Calculated properties

formula; system; functional; remark; mean Br-Hf ICOHP for added Br bonded to 1 Hf [eV]; average covalent bond order ICOBI between Br and Hf for newly added Br bonded to 1 Hf
aminated monoclinic HfO2(001), with 3.8 bridging NH2 and 3.8 bridging OH per nm², after replacing 0.9 NH2 per nm² by Br; surface unit cell of 1.05 nm²; r²SCAN+rVV10; "a rebuilt layer, which a real surface needn't reach; from a provisional projection; the starting surface has a lower form"; -3.27; 0.58